Mg3BN3 in P-6m2 | r²SCAN+rVV10 (remark: without LO-TO splitting) | highest zone-center phonon 1781 cm-1